Simulation summary

* rubidium strontium fluoride (P4/mbm, tetragonal): DFT (r2SCAN) avg. Bader charge (Rb) 0.91 e, avg. Bader charge (Sr) 1.70 e, avg. Bader charge (F) -0.87 e